La4CuGa (space group P4/mmm) was studied in rev-vdW-DF2, where its density of states within about 0.2 eV of the Fermi level equals 1.065 states/eV per atom.

CoTeI (space group Pmmn) (uniaxial strain ε = +2.4% along [100]) was studied in OFR2, where its density of states within about 0.2 eV of the Fermi level equals 0.402 states/eV per atom.

CSi3 (space group P2/m) was studied in PBEsol, where its density of states within about 0.2 eV of the Fermi level equals 0.188 states/eV per atom.

Ta3Ti3Ge2Si (space group P-62m) (lattice fixed to that of Zr3Ti3Ge2Si) was studied in r2SCAN+D3(BJ)+SOC, where its density of states within about 0.2 eV of the Fermi level equals 0.857 states/eV per atom.